{"compound": "ordered In0.5Al0.5P", "space_group": "P-4m2", "system": "+1.6% uniaxial strain along [110]", "method": "DFT (PBEsol)", "atomic volume [Å3/atom]": 22.9}
{"compound": "AlGaSb2", "space_group": "P-4m2", "method": "DFT (PBE)", "atomic volume [Å3/atom]": 30.4}